DFT results

Task: estimate the r2SCAN result for MgAs2 (No. 98) (at 1 GPa) (remark: without LO-TO splitting).
Answer: maximum zone-center phonon frequency (no LO-TO splitting) 302 1/cm

Task: estimate the HISS result for ordered Sn0.5Ge0.125Si0.375 (No. 160) (remark: without LO-TO splitting).
Answer: maximum zone-center phonon frequency (no LO-TO splitting) 478 1/cm